Simulation summary

Within DFT-HSE06, a Zn–Fe defect pair (Zn<sub>Si</sub>–Fe<sub>i</sub>) in Si-I (charge 0, spin 2, about Cs symmetry, nucleus: Si with 4 Si at 2.34 to 2.41 Å and 1 Fe at 2.48 Å, 2.48 Å from the atom with the most spin, mean of 2 alike) is found to have an integrated spin magnetization in the atom's Voronoi volume of 0.035 electrons, an atomic s spin population ρ<sub>s</sub> (PAW sphere) of -0.001 electrons, a p-orbital spin population in the atom's PAW sphere of 0.009 electrons and a d-projected spin magnetization within the atom's PAW sphere of 0.005 electrons.